Computed values

The Hf_{Sc} defect (3-fold site) in Sc3C2Sb (P6_3/mmc, hexagonal) (1 in 18) was studied in HSE06 hybrid DFT (remark: doubtful: the cells may differ in a second way, such as a distortion that only some of them made, so their differences needn't come from the stated change), where its electronic density of states near the Fermi level (within about 0.4 eV) equals 0.223 states/eV per atom. Within rSCAN, a neutral O vacancy (next to 1 Al and 2 Nb) in AlNbO4 (P21212) (24-atom cell, from the pure elements) (remark: doubtful: it includes the strain energy of another functional's geometry) is found to have a formation energy E_f of 6.3 eV. As substituting for O (2-fold site) in ZnWO4 (P2/c) (1 in 16) was studied in WC (remark: doubtful: it includes the strain energy of another functional's geometry), where its energy of substitution equals 7.1 eV. Within r2SCAN meta-GGA, FePd8Ni2 (C2/m, monoclinic) (remark: doubtful) is found to have an electronic density of states near the Fermi level (within about 0.4 eV) of 0.837 states/eV per atom. As substituting for N (site 3 of 3) in Mg2GaPN4 (Pmn21) (1 in 16) was studied in HSE06 hybrid DFT (remark: doubtful: it includes the strain energy of another functional's geometry), where its energy of substitution equals 2.7 eV. Within DFT (PBEsol), Mg6Y6PdPtAg2Al2 (P-6) is found to have a formation energy of -0.5 eV/atom. The Mn_{Cr} defect in Sc2CrC2 (C2/m, monoclinic) (1 in 6) was studied in DFT-LDA (remark: doubtful: it includes the strain energy of another functional's geometry), where its energy of substitution equals -0.3 eV. Fe2Pt3Ni3 (Pmmm) was studied in SOGGA, where its electronic density of states near the Fermi level (within about 0.4 eV) equals 0.966 states/eV per atom, its spin polarisation of the electronic states near the Fermi level equals -52.20 % and its highest spin moment of any atom equals 3.099 Bohr magnetons.